{"compound": "CH3CH(CH3)CH3 adsorbed on the Al/Co termination of CoAl(110)", "method": "rev-vdW-DF2", "ΔZPVE on adsorption [eV]": -0.03, "Bader net charge Q_ads [e]": -0.04, "ΔΦ upon adsorption (1 adsorbate per 0.91 nm²) [eV]": -0.45, "highest harmonic wavenumber of the adsorbate [1/cm]": 2987}
{"compound": "NH3 adsorbed on Mo(111)", "method": "rev-vdW-DF2", "ΔZPVE on adsorption [eV]": 0.09, "Bader net charge Q_ads [e]": 0.04, "ΔΦ upon adsorption (1 adsorbate per 1.2 nm²) [eV]": -0.63, "highest harmonic wavenumber of the adsorbate [1/cm]": 3438}
{"compound": "CH3C(CH3)O adsorbed on Al-terminated Al3Ti(110)", "method": "rev-vdW-DF2", "ΔZPVE on adsorption [eV]": 0.03, "ΔΦ upon adsorption (1 adsorbate per 1.4 nm²) [eV]": -0.21, "highest harmonic wavenumber of the adsorbate [1/cm]": 2996}
{"compound": "NH3 adsorbed on Si-terminated PtSi(011) (axes b < a < c)", "method": "rev-vdW-DF2", "ΔZPVE on adsorption [eV]": 0.12, "Bader net charge Q_ads [e]": 0.03, "ΔΦ upon adsorption (1 adsorbate per 1.58 nm²) [eV]": -0.80, "highest harmonic wavenumber of the adsorbate [1/cm]": 3383}
{"compound": "SiClI3 adsorbed on the Co/Si termination of CoSi(100)", "method": "rev-vdW-DF2", "remark": "an adsorbate has partly split", "ΔZPVE on adsorption [eV]": -0.01, "Bader net charge Q_ads [e]": -0.43, "ΔΦ upon adsorption (1 adsorbate per 1.17 nm²) [eV]": 0.33, "highest harmonic wavenumber of the adsorbate [1/cm]": 477}
{"compound": "Al(Me-amd)(C2H5)2 on Al3Sc(111), mixed Al/Sc termination", "system": "Me-amd: N,N'-dimethylacetamidinate", "method": "rev-vdW-DF2", "ΔZPVE on adsorption [eV]": 0.04, "Bader net charge Q_ads [e]": -0.67, "ΔΦ upon adsorption (1 adsorbate per 2.03 nm²) [eV]": -0.64, "highest harmonic wavenumber of the adsorbate [1/cm]": 3085}
{"compound": "SiH3N(C(CH3)(NCH(CH3)2))(CH(CH3)2) adsorbed at the CoSi2(110) facet with mixed cobalt and silicon termination", "method": "rev-vdW-DF2", "remark": "some starts fell apart, so it may be short-lived", "ΔZPVE on adsorption [eV]": -0.03, "Bader net charge Q_ads [e]": 0.00, "ΔΦ upon adsorption (1 adsorbate per 1.62 nm²) [eV]": -0.41, "highest harmonic wavenumber of the adsorbate [1/cm]": 3041}
{"compound": "CH3CH(CH3)CH3 adsorbate on the aluminum-terminated (001) face of θ-CuAl2", "method": "rev-vdW-DF2", "ΔZPVE on adsorption [eV]": 0, "Bader net charge Q_ads [e]": -0.08, "ΔΦ upon adsorption (1 adsorbate per 1.46 nm²) [eV]": -0.12, "highest harmonic wavenumber of the adsorbate [1/cm]": 2991}
{"compound": "C2H2 adspecies on the Si termination of Mo5Si3(110)", "method": "rev-vdW-DF2", "ΔZPVE on adsorption [eV]": 0.11, "Bader net charge Q_ads [e]": -1.55, "ΔΦ upon adsorption (1 adsorbate per 1.01 nm²) [eV]": -0.33, "highest harmonic wavenumber of the adsorbate [1/cm]": 3049}
{"compound": "Al(N(CH3)2)2(CH3) adsorbed on Al-terminated Al3Ta(110)", "method": "rev-vdW-DF2", "ΔZPVE on adsorption [eV]": 0.06, "Bader net charge Q_ads [e]": -0.75, "ΔΦ upon adsorption (1 adsorbate per 1.4 nm²) [eV]": -0.57, "highest harmonic wavenumber of the adsorbate [1/cm]": 3006}
{"compound": "WOF adsorbed on Si-terminated tetragonal WSi2(112)", "method": "rev-vdW-DF2", "ΔZPVE on adsorption [eV]": 0.05, "Bader net charge Q_ads [e]": -0.80, "ΔΦ upon adsorption (1 adsorbate per 1.24 nm²) [eV]": 0.32, "highest harmonic wavenumber of the adsorbate [1/cm]": 603}
{"compound": "SiCl(CH3)3/Ru(0001) adsorption system", "method": "rev-vdW-DF2", "ΔZPVE on adsorption [eV]": -0.01, "Bader net charge Q_ads [e]": 0.02, "ΔΦ upon adsorption (1 adsorbate per 1.02 nm²) [eV]": -1.27, "highest harmonic wavenumber of the adsorbate [1/cm]": 3032}
{"compound": "O2/Cu(111) adsorption system", "method": "rev-vdW-DF2", "ΔZPVE on adsorption [eV]": 0.03, "Bader net charge Q_ads [e]": -1.06, "ΔΦ upon adsorption (1 adsorbate per 0.9 nm²) [eV]": 0.40, "highest harmonic wavenumber of the adsorbate [1/cm]": 617}
{"compound": "Ni(CH2CHCH2)2 adsorbed on the Al/Ni termination of NiAl(110)", "method": "rev-vdW-DF2", "ΔZPVE on adsorption [eV]": -0.04, "Bader net charge Q_ads [e]": -1.30, "ΔΦ upon adsorption (1 adsorbate per 0.94 nm²) [eV]": -0.74, "highest harmonic wavenumber of the adsorbate [1/cm]": 3120}
{"compound": "CH3NH2 adsorbed on N/Ti-terminated TiN(100)", "method": "rev-vdW-DF2", "ΔZPVE on adsorption [eV]": 0.08, "Bader net charge Q_ads [e]": 0.02, "ΔΦ upon adsorption (1 adsorbate per 1.07 nm²) [eV]": -0.55, "highest harmonic wavenumber of the adsorbate [1/cm]": 3410}
{"compound": "Si3H8(ads) on hex. MoSi2(10-11) (Si-term.)", "method": "rev-vdW-DF2", "ΔZPVE on adsorption [eV]": 0.01, "Bader net charge Q_ads [e]": -0.03, "ΔΦ upon adsorption (1 adsorbate per 1.07 nm²) [eV]": -0.16, "highest harmonic wavenumber of the adsorbate [1/cm]": 2160}